Calculated properties

- inverse Heusler Mn2CoAl (110), 8.0 Å slab: PBE+D2 (remark: doubtful) maximum spin magnetic moment on a single atom 2.893 Bohr magnetons
- Hf3TiC4 in C2/m, neutral hafnium-on-titanium antisite, 32-atom supercell, referenced to the pure elements: PET-OMat-S (machine-learned potential) E_form -0.44 eV